Relaxed structures from a DFT study of these cases:
- perovskite BaTiO3 with 1 Sr for Ba and 1 Zr for Ti in 8 formula units; one quasi-random cell, stress-free
- perovskite SrZrO3; stress-free

They can include metastable forms, forms that only their symmetry keeps from distorting, and reference structures, such as a clean host or a free molecule. Many lattices were held, and may come from another functional. Learned potentials proposed many of the starting structures, and made any amorphous part.

A crystal, started in the perovskite structure (Ba7SrTi7ZrO24), loosely relaxed in PBEsol with the lattice free:
{"group": "Cm", "cell": {"a": 11.344, "b": 11.321, "c": 8.016, "beta": 90.19}, "sites": [["Ba", "2a", 0.0048, 0, 0.9946], ["Ba", "2a", 0.0052, 0, 0.4987], ["Ba", "2a", 0.4997, 0, 0.4986], ["Ba", "4b", 0.2523, 0.2479, 0.9946], ["Ba", "4b", 0.2525, 0.2472, 0.4988], ["O", "2a", 0.2409, 0.5, 0.9921], ["O", "2a", 0.2448, 0.5, 0.5103], ["O", "2a", 0.2476, 0, 0.5077], ["O", "2a", 0.2481, 0, 0.0043], ["O", "4b", 0.1158, 0.3729, 0.2514], ["O", "4b", 0.1174, 0.3742, 0.7548], ["O", "4b", 0.1206, 0.1273, 0.251], ["O", "4b", 0.1207, 0.127, 0.7535], ["O", "4b", 0.3697, 0.3765, 0.7532], ["O", "4b", 0.3701, 0.1218, 0.2506], ["O", "4b", 0.3711, 0.1219, 0.7559], ["O", "4b", 0.3758, 0.3691, 0.2522], ["O", "4b", 0.4968, 0.2493, 0.5086], ["O", "4b", 0.4969, 0.2475, 0.0045], ["Sr", "2a", 0.0031, 0.5, 0.9883], ["Ti", "2a", 0.2591, 0, 0.7432], ["Ti", "2a", 0.2599, 0.5, 0.7494], ["Ti", "2a", 0.2611, 0, 0.2386], ["Ti", "4b", 0.0051, 0.2458, 0.2367], ["Ti", "4b", 0.0089, 0.2516, 0.7406], ["Zr", "2a", 0.249, 0.5, 0.2484]]}

A crystal, started in the perovskite structure (7 Ba, 24 O, 1 Sr, 7 Ti and 1 Zr atoms), loosely relaxed in PBEsol with the lattice free:
40
Lattice="8.0233 0.0028 -0.0135 0.0028 7.9826 -0.0006 -0.0135 -0.0006 8.0341" pbc="T T T"
Ba 3.996 0.023 0.028
Ba 7.971 0.015 0.027
Ba 3.997 3.967 0.031
Ba 7.965 3.97 0.026
O 2.027 0.079 1.998
O 0.028 1.966 2.036
O 4.074 1.983 2.021
O 2.023 3.92 2.005
O 6.034 3.943 2.016
Zr 1.989 5.995 2.043
O 4.092 5.973 2.008
O 7.956 5.983 1.999
O 6.046 7.964 2.021
Ti 1.883 1.987 2.147
Ti 5.93 2.059 2.12
Ti 6.013 6.085 2.14
O 1.991 2 4.002
O 6.053 1.975 3.993
O 6.051 6.027 3.994
Ba 3.983 0.028 4.088
Sr 7.932 0.028 4.134
Ba 3.99 3.984 4.084
Ba 7.96 3.985 4.07
O 1.999 6.045 4.096
O 6.053 0.043 5.989
O 1.987 0.062 6.013
O 0.019 1.999 6.002
O 4.056 2.015 6.015
O 1.996 4.043 6.018
O 6.031 4.026 6.008
Ti 1.881 5.932 6.049
O 0.022 6.039 6.011
O 4.065 6.019 6.017
Ti 1.897 1.932 6.125
Ti 5.937 1.951 6.108
Ti 5.92 5.953 6.127
O 1.991 2.016 7.979
O 6.025 1.994 7.984
O 2.01 6.021 7.97
O 6.019 6.004 7.977

A crystal, started in the perovskite structure (Ba7SrTi7ZrO24), relaxed in PBEsol with the lattice free:
{"group": "Cm", "cell": {"a": 11.357, "b": 11.322, "c": 8.007, "beta": 90.19}, "sites": [["Ba", "2a", 0.0039, 0.5, 0.4976], ["Ba", "2a", 0.4994, 0.5, 0.0024], ["Ba", "2a", 0.4997, 0.5, 0.496], ["Ba", "4b", 0.2519, 0.2522, 0.4969], ["Ba", "4b", 0.2523, 0.2522, 0.0016], ["O", "2a", 0.2422, 0.5, 0.0084], ["O", "2a", 0.2451, 0.5, 0.5074], ["O", "2a", 0.2451, 0, 0.0132], ["O", "2a", 0.2457, 0, 0.4946], ["O", "4b", 0.1171, 0.1291, 0.7565], ["O", "4b", 0.1184, 0.1291, 0.2542], ["O", "4b", 0.1185, 0.3758, 0.2524], ["O", "4b", 0.1187, 0.3754, 0.7581], ["O", "4b", 0.368, 0.3769, 0.2539], ["O", "4b", 0.368, 0.3777, 0.7555], ["O", "4b", 0.3711, 0.1229, 0.253], ["O", "4b", 0.3768, 0.1291, 0.7593], ["O", "4b", 0.4966, 0.2486, 0.5085], ["O", "4b", 0.4966, 0.2476, 0.0094], ["Sr", "2a", 0.0093, 0.5, 0.9986], ["Ti", "2a", 0.256, 0.5, 0.2433], ["Ti", "2a", 0.2586, 0.5, 0.7442], ["Ti", "2a", 0.262, 0, 0.2503], ["Ti", "4b", 0.0052, 0.2566, 0.7426], ["Ti", "4b", 0.0086, 0.2513, 0.241], ["Zr", "2a", 0.2499, 0, 0.7527]]}

A crystal, started in the perovskite structure (Ba7SrTi7ZrO24), relaxed in r2SCAN+rVV10 with the lattice free:
{"group": "Cm", "cell": {"a": 11.394, "b": 11.359, "c": 8.033, "beta": 90.19}, "sites": [["Ba", "2a", 0.0036, 0.5, 0.4981], ["Ba", "2a", 0.4992, 0.5, 0.0025], ["Ba", "2a", 0.4995, 0.5, 0.4963], ["Ba", "4b", 0.2517, 0.2522, 0.4973], ["Ba", "4b", 0.252, 0.2522, 0.0018], ["O", "2a", 0.2421, 0.5, 0.0089], ["O", "2a", 0.2452, 0.5, 0.508], ["O", "2a", 0.2462, 0, 0.0132], ["O", "2a", 0.2463, 0, 0.4943], ["O", "4b", 0.1173, 0.1293, 0.7562], ["O", "4b", 0.1182, 0.3756, 0.252], ["O", "4b", 0.1182, 0.1296, 0.2538], ["O", "4b", 0.1185, 0.3752, 0.7582], ["O", "4b", 0.3677, 0.3773, 0.2536], ["O", "4b", 0.3678, 0.3781, 0.7554], ["O", "4b", 0.3711, 0.1225, 0.2525], ["O", "4b", 0.3773, 0.1288, 0.759], ["O", "4b", 0.4967, 0.2474, 0.0099], ["O", "4b", 0.4968, 0.2486, 0.509], ["Sr", "2a", 0.0081, 0.5, 0.9993], ["Ti", "2a", 0.2561, 0.5, 0.2428], ["Ti", "2a", 0.2586, 0.5, 0.744], ["Ti", "2a", 0.2624, 0, 0.2503], ["Ti", "4b", 0.0053, 0.2569, 0.7426], ["Ti", "4b", 0.0088, 0.2515, 0.2407], ["Zr", "2a", 0.2499, 0, 0.7527]]}

A crystal, started in the perovskite structure (Ba7SrTi7ZrO24), relaxed in PBEsol with the lattice free:
{"group": "R3m", "cell": {"a": 11.32, "c": 13.924}, "sites": [["Ba", "3a", 0, 0, 0.5015], ["Ba", "9b", 0.0026, 0.5013, 0.4982], ["Ba", "9b", 0.1683, 0.3367, 0.3328], ["O", "9b", 0.0821, 0.1643, 0.6736], ["O", "9b", 0.0867, 0.1734, 0.1683], ["O", "9b", 0.1653, 0.0826, 0.8412], ["O", "9b", 0.1721, 0.086, 0.3413], ["O", "18c", 0.0015, 0.2479, 0.0052], ["O", "18c", 0.0045, 0.2534, 0.5064], ["Sr", "3a", 0, 0, 0.9917], ["Ti", "3a", 0, 0, 0.7445], ["Ti", "9b", 0.0097, 0.5048, 0.7434], ["Ti", "9b", 0.167, 0.3341, 0.5757], ["Zr", "3a", 0, 0, 0.2514]]}

A crystal, started in the perovskite structure (Ba7SrTi7ZrO24), relaxed in r2SCAN+rVV10 with the lattice free:
{"group": "R3m", "cell": {"a": 11.357, "c": 13.971}, "sites": [["Ba", "3a", 0, 0, 0.5017], ["Ba", "9b", 0.0026, 0.5013, 0.4984], ["Ba", "9b", 0.1683, 0.3366, 0.3331], ["O", "9b", 0.0819, 0.1638, 0.6738], ["O", "9b", 0.0864, 0.1729, 0.1676], ["O", "9b", 0.1656, 0.0828, 0.8414], ["O", "9b", 0.1725, 0.0862, 0.3408], ["O", "18c", 0.002, 0.248, 0.0052], ["O", "18c", 0.005, 0.2537, 0.5065], ["Sr", "3a", 0, 0, 0.9928], ["Ti", "3a", 0, 0, 0.7444], ["Ti", "9b", 0.01, 0.505, 0.7433], ["Ti", "9b", 0.1672, 0.3344, 0.5755], ["Zr", "3a", 0, 0, 0.2514]]}

A crystal, started in the perovskite structure (Ba7SrTi7ZrO24), relaxed in LDA with the lattice free:
{"group": "R3m", "cell": {"a": 11.212, "c": 13.772}, "sites": [["Ba", "3a", 0, 0, 0.5023], ["Ba", "9b", 0.0027, 0.5013, 0.4986], ["Ba", "9b", 0.1684, 0.3368, 0.3335], ["O", "9b", 0.0825, 0.1651, 0.6727], ["O", "9b", 0.0867, 0.1734, 0.1679], ["O", "9b", 0.1647, 0.0823, 0.8404], ["O", "9b", 0.1722, 0.0861, 0.3412], ["O", "18c", 0.0009, 0.2475, 0.0044], ["O", "18c", 0.0037, 0.253, 0.5056], ["Sr", "3a", 0, 0, 0.9924], ["Ti", "3a", 0, 0, 0.7464], ["Ti", "9b", 0.0087, 0.5043, 0.7446], ["Ti", "9b", 0.1668, 0.3336, 0.5773], ["Zr", "3a", 0, 0, 0.2516]]}
